DFT results

crystal, symmetry, case, method, computed electronic band gap [eV], experiment
ordered TiTa0.5Nb0.5N2, #10, -, DFT (LDA), 0.0, -
chalcopyrite copper aluminum diselenide, -, -, DFT-HSE06, 2.3, "band gap 2.67 eV (chalcopyrite, 298 K)"
Sc3RuIr2P3, Amm2, "+2% biaxial strain in the (010) plane, other dimensions held", DFT-PBEsol, 0.0, -
W4NS, #119, -, AM05, 0.0, -
NiIn2, P-3m1, -, LDA (VWN), 0.0, -
LiCaP, #189, -, GW (G0W0@PBE), 2.5, -
Ga6AsSb5, #8, [001]–[010] shear strain: +2.25%, DFT (LDA), 0.0, -
NbMoS4, #51, under an applied pressure of 2 GPa, DFT-HSE06, 0.0, -
ScNbCS, #160, -, WC, 0.0, -
SnBiSbSe4, -, 2D slab, DFT-HSE06, 0.8, -
Ca3Zr2SnO9, #123, under an applied pressure of 3 GPa, HSE06@PBE, 4.8, -
MgPbZnS3, #156, -, DFT (LDA), 0.5, -
MoSTe, #160, "(0001) biaxial strain, ε = +2.4%", HSE06@PBE, 0.7, -
In3BN4, #156, -, GW (G0W0@PBE), 0.5, -
BiTeF, #186, -, DFT-HSE06, 1.4, -
ordered Hf0.25Zr0.75O2, #121, under uniaxial strain of -1% in the [110] direction, DFT-PBEsol, 4.1, -